DFT results

| formula | space group | theory | result |
|---|---|---|---|
| Li2Al2CrSbO8 | Cm | r2SCAN+U, with HSE06's ε∞ | highest vibration at Γ, with the longitudinal shift 843 cm⁻¹ |
| Sr2Fe2O5 | Ima2 | r2SCAN+U, with HSE06's ε∞ | highest vibration at Γ, with the longitudinal shift 715 cm⁻¹ |
| Cu2CoSiO5 | No. 12 | r2SCAN+U, with HSE06's ε∞ | highest vibration at Γ, with the longitudinal shift 1009 cm⁻¹; static birefringence 0.334 |
| CaMnO2 | R-3m | r2SCAN, with HSE06's ε∞ | highest vibration at Γ, with the longitudinal shift 575 cm⁻¹ |
| CaYO2(O2) | No. 8 | r2SCAN, with HSE06's ε∞ | highest vibration at Γ, with the longitudinal shift 1199 cm⁻¹; static birefringence 0.459 |
| Mn2O(BO3) | No. 14 | r2SCAN+U, with HSE06's ε∞ | highest vibration at Γ, with the longitudinal shift 1406 cm⁻¹; static birefringence 0.218 |
| CrO(PO4) | No. 85 | r2SCAN+rVV10, with HSE06's ε∞ | highest vibration at Γ, with the longitudinal shift 1216 cm⁻¹ |
| murdochite-type Ni6MnO8 | - | r2SCAN+U, with HSE06's ε∞ | highest vibration at Γ, with the longitudinal shift 651 cm⁻¹ |
| Sc3VO6 | No. 206 | r2SCAN+U, with HSE06's ε∞ | highest vibration at Γ, with the longitudinal shift 732 cm⁻¹ |
| monoclinic Gd2MoO6 | - | r2SCAN, with HSE06's ε∞ | highest vibration at Γ, with the longitudinal shift 882 cm⁻¹ |
| nickel orthovanadate | No. 64 | r2SCAN+U, with HSE06's ε∞ | highest vibration at Γ, with the longitudinal shift 934 cm⁻¹ |
| beta-VO(SO4) | Pnma | r2SCAN+rVV10, with HSE06's ε∞ | highest vibration at Γ, with the longitudinal shift 1263 cm⁻¹ |
| Mg2VO3 | No. 164 | r2SCAN, with HSE06's ε∞ | highest vibration at Γ, with the longitudinal shift 715 cm⁻¹; static birefringence 0.0339 |
| CrTiSbO6 | No. 102 | r2SCAN+U, with HSE06's ε∞ | highest vibration at Γ, with the longitudinal shift 812 cm⁻¹ |
| Ca5CuO6 | No. 12 | r2SCAN+U, with HSE06's ε∞ | highest vibration at Γ, with the longitudinal shift 609 cm⁻¹; static birefringence 1.43 |
| Na4Mn3Sb2O10 | No. 2 | r2SCAN+U, with HSE06's ε∞ | highest vibration at Γ, with the longitudinal shift 681 cm⁻¹; static birefringence 3.213 |